{"formula": "a single Ru adatom on Cu(111) with Ir in a quarter of its top layer", "xc": "GGA-PBEsol", "remark": "the same calculation in r2SCAN+rVV10 missed its lab check on metal adatoms; the added element's arrangement is assumed", "atomic adsorption energy with respect to the isolated atom (negative means binding) [eV]": -4.649}
{"formula": "a single Cu adatom on two layers of pseudomorphic Rh on Ir(111)", "xc": "GGA-PBEsol", "remark": "the same calculation in r2SCAN+rVV10 missed its lab check on metal adatoms; the added element's arrangement is assumed", "atomic adsorption energy with respect to the isolated atom (negative means binding) [eV]": -3.478}
{"formula": "single Cu adatom on the W(110) surface whose outermost layer is one-quarter Au", "xc": "r²SCAN+rVV10", "remark": "this method missed its lab check on metal adatoms; the added element's arrangement is assumed", "atomic adsorption energy with respect to the isolated atom (negative means binding) [eV]": -3.951}
{"formula": "lone Ru ad-atom directly on GaAs(110), with no layer in between", "xc": "HSE06+D3(BJ)//r²SCAN+rVV10", "remark": "the same calculation in r2SCAN+rVV10 missed its lab check on metal adatoms; it lies within the top layers, so is no ordinary adatom; functionals disagree on its spin", "atomic adsorption energy with respect to the isolated atom (negative means binding) [eV]": -3.910}
{"formula": "a single Pd adatom on Pd(111)", "xc": "RPBE", "remark": "the same calculation in r2SCAN+rVV10 missed its lab check on metal adatoms; the slab's magnetism may be an artefact", "atomic adsorption energy with respect to the isolated atom (negative means binding) [eV]": -2.254}
{"formula": "lone B ad-atom directly on TiN(100), with no layer in between", "xc": "RPBE", "remark": "not checked against measurements", "atomic adsorption energy with respect to the isolated atom (negative means binding) [eV]": -4.172}
{"formula": "single Ru adatom on the Ta(110) surface whose outermost layer is one-quarter Si", "xc": "r²SCAN+rVV10", "remark": "this method missed its lab check on metal adatoms; the added element's arrangement is assumed", "atomic adsorption energy with respect to the isolated atom (negative means binding) [eV]": -7.004}
{"formula": "isolated W atom on a single WSe2 layer", "xc": "HSE06+D3(BJ)//r²SCAN+rVV10", "remark": "the same calculation in r2SCAN+rVV10 missed its lab check on metal adatoms; the adatom is metastable, as it's lower once it enters or rearranges the surface", "atomic adsorption energy with respect to the isolated atom (negative means binding) [eV]": -1.387}
{"formula": "a single Mo adatom on Ag(100)", "xc": "GGA-PBEsol", "remark": "the same calculation in r2SCAN+rVV10 missed its lab check on metal adatoms", "atomic adsorption energy with respect to the isolated atom (negative means binding) [eV]": -2.496}
{"formula": "single Pd atom adsorbed on the bare Ta-terminated θ-TaN(0001) surface", "xc": "rev-vdW-DF2", "remark": "the same calculation in r2SCAN+rVV10 missed its lab check on metal adatoms", "atomic adsorption energy with respect to the isolated atom (negative means binding) [eV]": -5.080}
{"formula": "isolated W adatom on Ru(0001) covered with 0.25 ML of C", "xc": "RPBE", "remark": "the same calculation in r2SCAN+rVV10 missed its lab check on metal adatoms; the adatom is metastable, as it's lower once it enters or rearranges the surface; the added element's arrangement is assumed", "atomic adsorption energy with respect to the isolated atom (negative means binding) [eV]": -6.366}
{"formula": "single Cu adatom on the Mo(110) surface whose outermost layer is one-quarter Si", "xc": "RPBE", "remark": "the same calculation in r2SCAN+rVV10 missed its lab check on metal adatoms; the added element's arrangement is assumed", "atomic adsorption energy with respect to the isolated atom (negative means binding) [eV]": -2.790}
{"formula": "lone Co adatom on an Ge-doped Co(0001) surface (1/4 of top-layer sites substituted)", "xc": "RPBE", "remark": "the same calculation in r2SCAN+rVV10 missed its lab check on metal adatoms; the added element's arrangement is assumed", "atomic adsorption energy with respect to the isolated atom (negative means binding) [eV]": -2.971}
{"formula": "single nitrogen atom on the (111) face of aluminum", "xc": "r²SCAN+rVV10", "remark": "not checked against measurements", "atomic adsorption energy with respect to the isolated atom (negative means binding) [eV]": -6.308}
{"formula": "isolated Ru adatom on the clean (010) surface of NiSi (space group Pnma, shortest axis b)", "xc": "rev-vdW-DF2", "remark": "the same calculation in r2SCAN+rVV10 missed its lab check on metal adatoms; the thin slab distorts; the surface is metastable, as it has a lower form", "atomic adsorption energy with respect to the isolated atom (negative means binding) [eV]": -7.331}
{"formula": "lone Mn ad-atom directly on AlN(10-10), with no layer in between", "xc": "rev-vdW-DF2", "remark": "the same calculation in r2SCAN+rVV10 missed its lab check on metal adatoms", "atomic adsorption energy with respect to the isolated atom (negative means binding) [eV]": -2.102}